We ran rev-vdW-DF2 on Sb2SnTe3Se2 in P1, No. 1 and found that its volume per atom is 34.6 Å³ per atom.
We ran HSE06 hybrid DFT on the point defect Zn_Li in CsLiHgTe2 in I-4m2, No. 119 (1 of 5 replaced) and found that its theoretical largest eigenvalue gap in the neighborhood of the Fermi level is 1.230 eV and its theoretical energy gap between occupied and unoccupied states is 0.000 eV.